pristine Cu(111), inhibitor layer of 1,3-diisopropylimidazol-2-ylidene (bound by IiPr → IiPr*), lateral cell area 1.48 nm², 0.7 molecules per square nanometre
functional: r2SCAN+rVV10
covered area fraction (van der Waals spheres): 0.36
diameter of the widest gap between adsorbed molecules: 7.1 angstrom
average height of each molecule's highest atom above the surface: 5.4 angstrom